{"compound": "monoclinic V2Co3Cu3", "space_group": "C2/m", "system": "uniaxially strained by -4.5% along [001]", "method": "GGA-PBEsol", "electronic DOS in a window of about ±0.2 eV centered on the Fermi energy [states/eV per atom]": 0.632, "strain energy [meV atom⁻¹]": 10.64}
{"compound": "tetragonal ordered Zr0.5Ti0.5Ge", "space_group": "P4/mmm", "method": "GGA-PBE", "D_calc [g/cm3]": 6.147, "nearest-neighbor distance averaged over all atoms [Å]": 2.676, "unit-cell parameter a [Å]": 3.788, "lattice parameter c [Å]": 5.352, "minimum pair distance r_min around Ti sites [Å]": 2.676}
{"compound": "cubic Bi3GaBr3", "space_group": "Pm-3m", "method": "GGA-PBE", "enthalpy of formation [eV atom⁻¹]": -0.23}
{"compound": "cubic MnFeAuAl", "space_group": "F-43m", "method": "GGA-PBEsol", "total magnetic moment per atom [μB/atom]": 1.22}